| Formula | Space group | System | Theory | Remark | Result |
|---|---|---|---|---|---|
| hafnium disilicide (HfSi2) | Cmcm | interstitial O next to a Hf-site vacancy (O_i–V_Hf) | PBEsol | not checked against measurements | formation energy above that of the most favorable O site, at the Hf-rich extreme where the formation energy of a native defect falls to zero 2.81 eV; formation energy above that of the most favorable O site, at the Si-rich extreme where the formation energy of a native defect falls to zero 0.00 eV; E_f − E_f,min for O sites at mid-range chemical potentials 0.97 eV |
| Zr2Si | I4/mcm | interstitial O next to a vacancy of Zr | PBEsol | not checked against measurements | formation energy above that of the most favorable O site, at the Zr-rich extreme where the formation energy of a native defect falls to zero 4.40 eV; formation energy above that of the most favorable O site, at the Si-rich extreme where the formation energy of a native defect falls to zero 2.56 eV; E_f − E_f,min for O sites at mid-range chemical potentials 3.48 eV |
| Cu2Al3 | P-3m1 | off-center O on Cu's site | PBEsol | not checked against measurements; a lower pair with a displaced host atom isn't counted | formation energy above that of the most favorable O site, at the Cu-rich extreme where the formation energy of a native defect falls to zero 0.20 eV |